Calculations on Zr5Si3H in P63/mcm, #193 with r2SCAN meta-GGA yield a net magnetization of 0.00 μ_B/atom.